Computed values

Compound & Space group & Theory & Result & experiment \\
\hline
rhombohedral mercuric bromide & R-3m, no. 166 & r2SCAN+D4, averaged at 300 K & mean hole mass 1.53 mₑ & - \\
tetragonal mercurous bromide & I4/mmm, no. 139 & r2SCAN, averaged at 300 K & mean hole mass 0.89 mₑ & - \\
KCuSe & P63/mmc & r2SCAN, averaged at 300 K & mean hole mass 0.50 mₑ & - \\
monoclinic Ga1 O6 Sb1 Sn1 & Cm, no. 8 & a calculation of effective masses (r2SCAN on HSE06's structure, without spin-orbit coupling) & mean hole mass 3.84 mₑ; density-of-states mass of the electrons 0.28 mₑ; electron mass in the lightest direction 0.25 mₑ; electron mass in the heaviest direction 0.33 mₑ; electrons' distance to the next band at their edge 3.37 eV; density-of-states mass of the holes 6.11 mₑ & - \\
CuGe2P3 & Cc & a calculation of effective masses (r2SCAN on HSE06's structure, without spin-orbit coupling) & mean hole mass 0.26 mₑ; density-of-states mass of the electrons 0.33 mₑ; electron mass in the lightest direction 0.14 mₑ; electron mass in the heaviest direction 0.27 mₑ; electrons' distance to the next band at their edge 0.63 eV; density-of-states mass of the holes 0.53 mₑ & CuGe2P3 (F-43m): hole mass = 0.56 m_e (optical effective mass, p-type, Hall and infrared reflectivity) \\
delta-yttrium sulfide & - & r2SCAN, averaged at 300 K & mean hole mass 1.31 mₑ & - \\
orthorhombic LiSrAs (lithium strontium arsenide) & Pnma, no. 62 & r2SCAN+rVV10, averaged at 300 K & mean hole mass 0.486 mₑ & - \\
PbCrSe2 & Cmcm & r2SCAN, averaged at 300 K & mean hole mass 0.91 mₑ & - \\
rhombohedral As1 Se3 Zn1 & R-3, no. 148 & r2SCAN+rVV10, averaged at 300 K & mean hole mass 0.83 mₑ & - \\
triclinic Pb2HgBr6 (lead mercury bromide) & P-1, no. 2 & r2SCAN, averaged at 300 K & mean hole mass 1.35 mₑ & - \\
barium monoferrite (BaFe2S4) & - & r2SCAN, averaged at 300 K & mean hole mass 1.80 mₑ & - \\